* orthorhombic RhZn2 intermetallic (space group #62): DFT (r2SCAN) average Rh Bader charge -0.64 e, average Zn Bader charge 0.32 e
* monoclinic C4H14N2O6S2Zn (space group #15): r²SCAN+rVV10 electron band mass 4.10 m0